| Crystal | Symmetry | Case | Functional | Median free path (heat carriers) [nm] | Median speed (heat carriers) [km/s] | Median lifetime (heat carriers) [ps] |
|---|---|---|---|---|---|---|
| Mg₂Na₃O₁₆P₅ | P2/c | evaluated at temperature T = 300 K | DFT-r2SCAN | 9.8 | 2.6 | 3.4 |
| hollandite-type BaO₁₂Ru₆ | - | evaluated at temperature T = 600 K | DFT-r2SCAN | 17 | 2.6 | 6.9 |
| ordered Mg₀.₇₅Zn₀.₂₅O | Cm | evaluated at temperature T = 300 K | DFT-r2SCAN | 66 | 3.6 | 18 |
| Bi₂Ca₂Se₅ | P3̄m1 | evaluated at temperature T = 300 K | r²SCAN+rVV10 | 23 | 1.6 | 13 |
| AlO₈VW₂ | P2/c | evaluated at temperature T = 300 K | r²SCAN+U | 77 | 3.3 | 19 |
| Ca2SF2 | P-3m1 | at 300 K | DFT-r2SCAN | 13 | 3.5 | 3.4 |
| Li6Sr3Ta2O11 | Pmma | at 300 K | DFT-r2SCAN | 21 | 2.9 | 6.3 |
| BeHgSe₂ | Pna2₁ | evaluated at temperature T = 300 K | DFT-r2SCAN | 85 | 1.7 | 42 |
| Ca5CoO6 | C2/m | at 300 K | r²SCAN+U | 22 | 4.2 | 4.4 |
| F₇GeY | P2₁ | evaluated at temperature T = 300 K | DFT-r2SCAN | 4.4 | 2.4 | 1.8 |
| La₄O₄S₂Se | Amm2 | evaluated at temperature T = 600 K | DFT-r2SCAN | 16 | 2.5 | 6.4 |
| sulvanite Cu₃NbS₄ | P4̄3m | evaluated at temperature T = 600 K | DFT-r2SCAN | 24 | 2.2 | 8.1 |
| calcite BLuO₃ | R3̄c | evaluated at temperature T = 600 K | DFT-r2SCAN | 23 | 2.7 | 7.1 |
| GeHf₃O₈ | P4̄3m | evaluated at temperature T = 300 K | DFT-r2SCAN | 38 | 3.1 | 10 |
| GaInO₇Zn₄ | P6₃/mmc | evaluated at temperature T = 600 K | DFT-r2SCAN | 36 | 2.5 | 13 |
| CrLaO₆Sb | Cc | evaluated at temperature T = 600 K | r²SCAN+U | 9.1 | 2.9 | 3.4 |
| MgMnS₄Ti | Imma | evaluated at temperature T = 300 K | DFT-r2SCAN | 42 | 3.0 | 12 |
| Ba₂GeO₄ | Pnma | evaluated at temperature T = 600 K | DFT-r2SCAN | 5.2 | 1.8 | 2.9 |
| Ba₂O₇V₂ | P1̄ | evaluated at temperature T = 300 K | DFT-r2SCAN | 12 | 1.9 | 5.1 |
| Mn₃PS₈ | R3̄m | evaluated at temperature T = 600 K | r²SCAN+rVV10 | 37 | 3.6 | 8.7 |
| Bi₂BrO₄Tb | P4/mmm | evaluated at temperature T = 300 K | DFT-r2SCAN | 40 | 2.1 | 19 |
| CaPdTe | P6₃/mmc | evaluated at temperature T = 300 K | DFT-r2SCAN | 7.7 | 1.6 | 4.3 |
| Ba₂Se₃Zn | Pnma | evaluated at temperature T = 600 K | r²SCAN+rVV10 | 11 | 1.8 | 5.7 |
| LiNdO₆Ti₂ | Pmc2₁ | evaluated at temperature T = 600 K | DFT-r2SCAN | 16 | 3.6 | 3.5 |